First-principles data

MACE-MPA-0+D3(BJ) (machine-learned potential) run on MgCd2SnO4 (#38), uniaxially strained by +2% along [010] (remark: doubtful: it relaxed to a cell whose proportions differ from the given one's by over 8%) finished: volume per atom = 14.7 Å3/atom
GGA-PBEsol run on K6BiSbO8 (P2) finished: volume per atom = 16.7 Å3/atom
GGA-PBE run on zinc-blende GaP (F-43m), on the lattice of AlP (remark: doubtful) finished: effective mass of electrons = 0.10 m_e [expt.: unstrained GaP (zincblende, F-43m): electron mass 0.35 m_e]
GW (G0W0@PBEsol) run on Ga2AlAs3 (#119) finished: calculated E_gap = 1.69 eV
GGA-PBEsol run on MnFe2Ni9 (#164), uniaxially strained by -0.75% along [1-100] finished: net spin moment = 1.18 Bohr magnetons per atom
rigid-ion Morse (force field) run on MgZnO2 (P3m1), +3% uniaxial strain along [0001], other dimensions held finished: E(ε) − E(0) = 5.014 meV/atom, uniaxial stress (tension positive) = 4.587 GPa
DFT-LDA run on TiMoS2Se2 (P3m1), on the lattice of WMoS2Se2 finished: DOS within ~0.2 eV of EF = 0.277 states/eV per atom
GGA-PBEsol run on AgBiCl4, nanosheet, uniaxial strain εxx = +4%, x ∥ shortest lattice vector finished: electron affinity χ = 4.87 eV